Calculated properties

When CsNbI3 (P63/mmc) is calculated with a test of r²SCAN+rVV10's magnetic order (no splitting calculated), the mean altermagnetic splitting in HSE06 is 0.000 eV.
When Fe3SbO4(AsO4)2 (P1) is calculated with a test of r²SCAN+U's magnetic order (no splitting calculated), the mean altermagnetic splitting in HSE06 is 0.000 eV.
We ran a study of an altermagnet's splitting in HSE06 (with r²SCAN+rVV10's k-mesh correction) on monoclinic ReCl4 (#5) and found that its mean altermagnetic splitting in HSE06 is 0.051 eV.
We ran a test of r²SCAN's magnetic order (no splitting calculated) on monoclinic NaCrF3 (#9) and found that its mean altermagnetic splitting in HSE06 is 0.000 eV.
When Cs2ZnMn2S4 (P42/nnm) is calculated with a study of an altermagnet's splitting in HSE06 (with r²SCAN+rVV10's k-mesh correction) (remark: from a coarse k-mesh), the mean altermagnetic splitting in HSE06 is 0.080 eV.
We ran a study of an altermagnet's splitting in HSE06 (with r²SCAN+U's k-mesh correction) on monoclinic Fe2AuF3 (#5) and found that its mean altermagnetic splitting in HSE06 is 0.230 eV.
We ran a study of an altermagnet's splitting in HSE06 (with r²SCAN's k-mesh correction) on V(OH)F (Cc) and found that its mean altermagnetic splitting in HSE06 is 0.086 eV.
When orthorhombic CoIBr (#24) is calculated with a study of an altermagnet's splitting in HSE06 (with r²SCAN's k-mesh correction) (remark: from a coarse k-mesh), the mean altermagnetic splitting in HSE06 is 0.051 eV.
When monoclinic Mn2Br3Cl (#4) is calculated with a study of an altermagnet's splitting in HSE06 (with r²SCAN+U+rVV10's k-mesh correction), the mean altermagnetic splitting in HSE06 is 0.060 eV.
We ran a test of r²SCAN+U+rVV10's magnetic order (no splitting calculated) on monoclinic WCl4 (#14) and found that its mean altermagnetic splitting in HSE06 is 0.000 eV.
We ran a test of r²SCAN+rVV10's magnetic order (no splitting calculated) on tetragonal BaAgF4 (#140) and found that its mean altermagnetic splitting in HSE06 is 0.000 eV.
We ran a study of an altermagnet's splitting in HSE06 (with r²SCAN's k-mesh correction) on orthorhombic Mn2FeCl6 (#58) (remark: from a coarse k-mesh) and found that its mean altermagnetic splitting in HSE06 is 0.099 eV.